SiO2/4H-SiC (polar faces), C atom (bonded to 3 C at 1.50 to 1.51 Å; 0.5 Å from the defect's centre; 1.5 Å into the 4H-SiC from the interface at the C face (000-1) of 4H-SiC) at a Si vacancy (charge +2; 1.4 Å into the 4H-SiC from the interface at the C face (000-1) of 4H-SiC) in a stack
functional: hybrid DFT (HSE06)
remark: one small model of the interface; atoms move off their sites
IAO atomic charge of carbon in the electronic ground state: 0.19 e